Computed values

Calculations on Zn<sub>2</sub>Pt<sub>3</sub>Ta (P4/mmm) with r²SCAN yield a volume of 14.8 Å³/atom.